{"formula": "O5 Pa1 Rb4", "sg": "I4, tetragonal", "xc": "r²SCAN", "field gradient Vzz (Rb) [×10²¹ V/m²]": 7.13, "field gradient's asymmetry (Rb)": 0.63, "quadrupole coupling size (Rb) [MHz]": 23.0, "highest NQR line (Rb) [MHz]": 12.3}
{"formula": "K3Na3GeI8", "sg": "R-3m", "xc": "r2SCAN+rVV10", "field gradient Vzz (K) [×10²¹ V/m²]": -0.84, "field gradient's asymmetry (K)": 0.27, "quadrupole coupling size (K) [MHz]": 1.23, "highest NQR line (K) [MHz]": 0.622, "field gradient Vzz (Na) [×10²¹ V/m²]": 0.145, "field gradient's asymmetry (Na)": 0.45}
{"formula": "RbCdPO4", "sg": "P21/m", "xc": "r²SCAN", "field gradient Vzz (Rb) [×10²¹ V/m²]": -4.57, "field gradient's asymmetry (Rb)": 0.57, "quadrupole coupling size (Rb) [MHz]": 14.7, "highest NQR line (Rb) [MHz]": 7.76, "field gradient Vzz (Cd) [×10²¹ V/m²]": -2.94, "field gradient's asymmetry (Cd)": 0.81}
{"formula": "Hf4Fe3Cu", "sg": "P4/mmm", "xc": "r²SCAN", "field gradient Vzz (Cu) [×10²¹ V/m²]": -2.11, "field gradient's asymmetry (Cu)": 0.00, "quadrupole coupling size (Cu) [MHz]": 11.3, "highest NQR line (Cu) [MHz]": 5.63}
{"formula": "Cl5 K1 Sn2", "sg": "I4/mcm, tetragonal", "xc": "r2SCAN+rVV10", "field gradient Vzz (K) [×10²¹ V/m²]": 0.45, "field gradient's asymmetry (K)": 0.00, "quadrupole coupling size (K) [MHz]": 0.658, "highest NQR line (K) [MHz]": 0.329, "field gradient Vzz (Sn) [×10²¹ V/m²]": 13.7, "field gradient's asymmetry (Sn)": 0.76}
{"formula": "Mn3 O24 P6 Sn2 V1", "sg": "R3, rhombohedral", "xc": "r2SCAN+U", "field gradient Vzz (V) [×10²¹ V/m²]": -9.78, "field gradient's asymmetry (V)": 0.00, "quadrupole coupling size (V) [MHz]": 12.3, "highest NQR line (V) [MHz]": 2.63}
{"formula": "Sr3Fe2RuO9", "sg": "P4/mmm", "xc": "r2SCAN+U", "field gradient Vzz (Fe) [×10²¹ V/m²]": -3.25, "field gradient's asymmetry (Fe)": 0.46, "field gradient Vzz (Ru) [×10²¹ V/m²]": -11.4, "field gradient's asymmetry (Ru)": 0.06, "quadrupole coupling size (Ru) [MHz]": 127, "highest NQR line (Ru) [MHz]": 38.0}
{"formula": "Ca2NiPt4Ga3", "sg": "P-4m2", "xc": "r²SCAN", "field gradient Vzz (Ca) [×10²¹ V/m²]": 1.55, "field gradient's asymmetry (Ca)": 0.19, "quadrupole coupling size (Ca) [MHz]": 1.53, "highest NQR line (Ca) [MHz]": 0.327, "field gradient Vzz (Ni) [×10²¹ V/m²]": -1.18, "field gradient's asymmetry (Ni)": 0.00}